DFT results

formula & theory & remark & result \\
\hline
Al (100) on a CdSnP2 (110) substrate & r²SCAN+rVV10 with HSE06 band edges & this method failed a lab check: a barrier's change between two metals on one substrate & electron injection barrier 0.168 eV; hole injection barrier 1.03 eV \\
V3B2 (100) on an InGaZnO4 (11-20) substrate & r²SCAN+rVV10 with HSE06 band edges & this method failed a lab check: a barrier's change between two metals on one substrate & electron injection barrier -0.0316 eV; hole injection barrier 3.02 eV \\
Ca2N/ML PdSe2 contact & r²SCAN+rVV10 with HSE06 band edges & the sheet didn't stay whole; this method failed a lab check: a barrier's change between two contacts, against spectra & electron injection barrier 0.993 eV; hole injection barrier 1.25 eV \\
Hf (0001) on a Si3Ge (112) [diamond structure (110)] substrate & r²SCAN+rVV10 with HSE06 band edges & this method failed a lab check: a barrier's change between two metals on one substrate & electron injection barrier 0.337 eV; hole injection barrier 0.488 eV \\
interface between Pd and BeTe (110) & r²SCAN with HSE06 band edges & this method failed a lab check: a barrier's change between two contacts on one III–V crystal; this method failed a lab check: a barrier's change between two nitrides or other such compounds on Si or Ge & electron injection barrier 1.90 eV; hole injection barrier 0.508 eV \\
Cu (111) on a ZnGeP2 (110) substrate & r²SCAN+rVV10 with HSE06 band edges & this method failed a lab check: a barrier's change between two metals on one substrate & electron injection barrier 1.02 eV; hole injection barrier 0.845 eV \\
Im-3m Ir3Ge7(110) on P3221 SiO2(01-11) & r²SCAN+rVV10 with HSE06 band edges & this method failed a lab check: a barrier's change between two metals on one substrate & electron injection barrier 4.23 eV; hole injection barrier 3.63 eV \\
Pd2Si (0001) on a GdInO3 (11-20) substrate & r²SCAN+rVV10 with HSE06 band edges & this method failed a lab check: a barrier's change between two metals on one substrate; 4f levels left out & electron injection barrier 0.546 eV; hole injection barrier 2.99 eV \\
Zn (0001)/ML α-In2Se3 (tetrahedral In down) contact & r²SCAN+rVV10 with HSE06 band edges & this method failed a lab check: a barrier's change between two contacts, against spectra & electron injection barrier 0.247 eV; hole injection barrier 1.29 eV \\
PdHg (111) on a cubic CdSe (110) substrate & r²SCAN+rVV10 with HSE06 band edges & this method failed a lab check: a barrier's change between two metals on one substrate & electron injection barrier 0.260 eV; hole injection barrier 1.13 eV \\
W (110)/tetragonal zirconia-structured HfO2 (001) stack & r²SCAN+rVV10 with HSE06 band edges & - & electron injection barrier 2.10 eV \\
V (110)/CaZrO3 (001) stack & r²SCAN+rVV10 with HSE06 band edges & - & electron injection barrier 0.831 eV \\
Fm-3m Rh(110) on Pna21 BeSiN2(010) & r²SCAN+rVV10 with HSE06 band edges & this method failed a lab check: a barrier's change between two metals on one substrate & electron injection barrier 3.88 eV; hole injection barrier 2.62 eV \\
Mg (10-10) on an Ag2GeO3 (010) substrate & r²SCAN+rVV10 with HSE06 band edges & this method failed a lab check: a barrier's change between two metals on one substrate & electron injection barrier -0.181 eV; hole injection barrier 1.42 eV \\
interface between Ru and CdSe (0001) & r²SCAN with HSE06 band edges & this method failed a lab check: a barrier's change between two contacts on one III–V crystal; this method failed a lab check: a barrier's change between two nitrides or other such compounds on Si or Ge & electron injection barrier -0.531 eV; hole injection barrier 1.95 eV \\
Pd (100) on a HfSiO4 (110) substrate & r²SCAN+rVV10 with HSE06 band edges & this method failed a lab check: a barrier's change between two metals on one substrate & electron injection barrier 3.01 eV; hole injection barrier 4.28 eV \\
P6/mmm YGa2(10-11) on P41212 MgAs4(100), fit 2 & r²SCAN+rVV10 with HSE06 band edges & this method failed a lab check: a barrier's change between two metals on one substrate & electron injection barrier 0.817 eV; hole injection barrier 0.585 eV \\
Ag (001)/NaF (110) stack & r²SCAN+rVV10 with HSE06 band edges & - & electron injection barrier 3.69 eV \\
Au (100) on a CaSe (100) substrate & r²SCAN+rVV10 with HSE06 band edges & this method failed a lab check: a barrier's change between two metals on one substrate & electron injection barrier 1.37 eV; hole injection barrier 1.47 eV \\
ScPt (110) on a MoSe2 (0001) substrate & r²SCAN+rVV10 with HSE06 band edges & this method failed a lab check: a barrier's change between two metals on one substrate & electron injection barrier 0.424 eV; hole injection barrier 0.978 eV \\
Al (110) on a V2Se9 (110) substrate & r²SCAN+rVV10 with HSE06 band edges & this method failed a lab check: a barrier's change between two metals on one substrate & electron injection barrier 0.723 eV; hole injection barrier 0.811 eV \\
Eu on GaP(110) & r²SCAN with HSE06 band edges & this method failed a lab check: a barrier's change between two contacts on one III–V crystal; this method failed a lab check: a barrier's change between two nitrides or other such compounds on Si or Ge & electron injection barrier 1.20 eV; hole injection barrier 1.03 eV \\
Yb on InAlP2(110) & r²SCAN with HSE06 band edges & this method failed a lab check: a barrier's change between two contacts on one III–V crystal; this method failed a lab check: a barrier's change between two nitrides or other such compounds on Si or Ge & electron injection barrier 0.875 eV; hole injection barrier 1.36 eV \\
monolayer α-In2Se3 (octahedral In down) on graphite & r²SCAN+rVV10 with HSE06 band edges & this method failed a lab check: a barrier's change between two contacts, against spectra & electron injection barrier -0.0996 eV; hole injection barrier 1.64 eV \\